r²SCAN+rVV10 run on amorphous Ge43As17Se40 (remark: a learned potential made the glass) finished: harmonic heat capacity (100 K) = 0.224 J/(g K), harmonic heat capacity (150 K) = 0.271 J/(g K), harmonic heat capacity (200 K) = 0.294 J/(g K), harmonic heat capacity (250 K) = 0.306 J/(g K), harmonic heat capacity (300 K) = 0.313 J/(g K), harmonic heat capacity (400 K) = 0.320 J/(g K)